Simulation summary

formula  symmetry  method  remark  result
(001)-oriented CuIn₂S₃I surface  Cm  r2SCAN  may be polar  γ_surf 0.27 J/m²
(001)-oriented MnNi₃Ga surface  C2/c  r2SCAN  -  work function 4.77 eV
(011̄8)-oriented Ag₈Ga₇RhO₁₆ surface  R3̄m  r2SCAN  may be polar  γ_surf 1.37 J/m²
PrRhAl  Pnma  r2SCAN  4f moments left out  total magnetic moment per atom 0.00 μ_B/atom